cubic HfV in Pm-3m / PBEsol+SOC / density of states N(E) averaged over approximately EF ± 0.4 eV 1.495 states/eV per atom / maximum local spin moment 1.660 μ_B / magnitude of the largest atomic orbital magnetic moment 0.119 μ_B
rhombohedral Sr2PtAl in R3m / SG4 / density of states N(E) averaged over approximately EF ± 0.4 eV 0.820 states/eV per atom
orthorhombic Ca2Rh4NiB4 in Fmmm / vdW-DF2 / density of states N(E) averaged over approximately EF ± 0.4 eV 0.198 states/eV per atom
tetragonal Y2RhPd in I4/mmm / PBEsol / density of states N(E) averaged over approximately EF ± 0.4 eV 0.529 states/eV per atom / isotropic shear modulus μ (Hill approximation) 37.78 GPa / isotropic Young's modulus in the Voigt–Reuss–Hill (VRH) scheme 101.7 GPa / ν_VRH 0.346 / polycrystalline longitudinal sound velocity 4.476 km s⁻¹ / isotropic aggregate VS 2.171 km s⁻¹